Simulation summary

rhombohedral CrN4Ti3 (11-20) (R-3m, #166), film thickness 5.9 Å
functional: HSE06
remark: doubtful: it includes the strain energy of another functional's geometry
surface energy σ: 3.1 J m⁻²

Ti5In4Ga (P4/mmm), (110) surface, 8.3 Å film
functional: HSE06
remark: doubtful: it includes the strain energy of another functional's geometry
surface energy σ: 1.5 J m⁻²

Zr3Pd2In (P4/mmm), (110) surface, 6.6 Å film
functional: r2SCAN
surface energy σ: 1.4 J m⁻²

tetragonal F2Ra2Te (1 0 0) (I4/mmm, #139), film thickness 6.6 Å
functional: PET-MAD-S 1.6 (machine-learned potential)
surface energy σ: 0.8 J m⁻²

orthorhombic BeCl3Rb (0 1 0) (Cmc2_1, #36), film thickness 6.9 Å
functional: PBEsol
surface energy σ: 0.1 J m⁻²

trigonal Cu5In4Ni3 (10-10) (P-3m1, #164), film thickness 11.1 Å
functional: PBEsol
surface energy σ: 1.4 J m⁻²

tetragonal MgMnPd6 (1 0 0) (I4mm, #107), film thickness 3.9 Å
functional: HSE06
remark: doubtful: it includes the strain energy of another functional's geometry
surface energy σ: 1.5 J m⁻²

tetragonal GaSeZr (1 0 0) (P4/nmm, #129), film thickness 7.3 Å
functional: LDA
remark: doubtful: it includes the strain energy of another functional's geometry
surface energy σ: 1.6 J m⁻²

RbLiZnO2 (I-4m2), (100) surface, 5.2 Å film
functional: PBEsol
surface energy σ: 0.9 J m⁻²

monoclinic As2Mo (1 1 0) (C2/m, #12), film thickness 9.1 Å
functional: r2SCAN+SOC
remark: doubtful: it includes the strain energy of another functional's geometry
surface energy σ: 1.1 J m⁻²

tetragonal Mg4SbSn (1 0 1) (P4/mmm, #123), film thickness 11.8 Å
functional: BEEF-vdW
remark: doubtful: it includes the strain energy of another functional's geometry
surface energy σ: 0.5 J m⁻²

rhombohedral BeHgS4Zn2 (11-20) (R3m, #160), film thickness 3.8 Å
functional: vdW-DF2
remark: doubtful: it includes the strain energy of another functional's geometry
surface energy σ: 0.2 J m⁻²

ilmenite O3SnZn (0001), film thickness 9.4 Å
functional: r2SCAN
surface energy σ: 0.6 J m⁻²

orthorhombic PdTa2 (0 1 0) (Fmmm, #69), film thickness 12.8 Å
functional: r2SCAN
surface energy σ: 2.5 J m⁻²

tetragonal AsNiO4 (1 1 0) (I4_1md, #109), film thickness 13.2 Å
functional: HSE06
remark: doubtful: it includes the strain energy of another functional's geometry
surface energy σ: 0.5 J m⁻²

trigonal In3Pt2 (10-10) (P-3m1, #164), film thickness 11.8 Å
functional: MACE-MPA-0 (machine-learned potential)
surface energy σ: 1.0 J m⁻²

tetragonal AuPd4Sc5 (1 1 0) (P4/mmm, #123), film thickness 9.2 Å
functional: r2SCAN
surface energy σ: 1.2 J m⁻²

Ga4AlPSb4 (Imm2), (100) surface, 6.4 Å film
functional: PBEsol
surface energy σ: 0.6 J m⁻²

orthorhombic Al2LuNi (0 0 1) (Cmcm, #63), film thickness 10.2 Å
functional: PBEsol
surface energy σ: 2.0 J m⁻²

BaAl2Te4 (P4/nbm), (100) surface, 16.9 Å film
functional: PBEsol
surface energy σ: 0.2 J m⁻²

cubic Br6K2V (1 1 1) (Fm-3m, #225), film thickness 17.6 Å
functional: r2SCAN+D3(BJ)-ATM
surface energy σ: 0.1 J m⁻²

CdHgSe2 (Cm), (010) surface, 4.3 Å film
functional: rev-vdW-DF2
remark: doubtful: it includes the strain energy of another functional's geometry
surface energy σ: 0.3 J m⁻²

monoclinic BiGaO3 (0 0 1) (P2_1/c, #14), film thickness 7.5 Å
functional: vdW-DF-C09
remark: doubtful: it includes the strain energy of another functional's geometry
surface energy σ: 0.7 J m⁻²

orthorhombic Ag3CuIn (1 0 0) (Pnma, #62), film thickness 13.9 Å
functional: r2SCAN
surface energy σ: 1.1 J m⁻²

Ba2MgAu6Al (R-3m), (11-20) surface, 10.3 Å film
functional: LDA
remark: doubtful: it includes the strain energy of another functional's geometry
surface energy σ: 0.9 J m⁻²

MgScNi (Cmcm), (001) surface, 7.5 Å film
functional: mBEEF
remark: doubtful: it includes the strain energy of another functional's geometry
surface energy σ: 1.3 J m⁻²

TaMoSi (Pnma), (100) surface, 6.8 Å film
functional: PBEsol
surface energy σ: 3.3 J m⁻²

CaFePN (P4/nmm), (100) surface, 7.3 Å film
functional: PBEsol
surface energy σ: 1.9 J m⁻²

orthorhombic CuScSrTe3 (1 1 0) (Cmcm, #63), film thickness 4.0 Å
functional: r2SCAN
surface energy σ: 0.6 J m⁻²

orthorhombic GaIrLaY (0 1 0) (Amm2, #38), film thickness 8.3 Å
functional: HSE06
remark: doubtful: it includes the strain energy of another functional's geometry
surface energy σ: 0.9 J m⁻²

Sr2Zn3O5 (Immm), (010) surface, 8.4 Å film
functional: PBEsol
surface energy σ: 0.7 J m⁻²

orthorhombic Mn2Rh3Si (0 1 0) (Cmmm, #65), film thickness 12.6 Å
functional: r2SCAN
remark: doubtful: it includes the strain energy of another functional's geometry
surface energy σ: 1.9 J m⁻²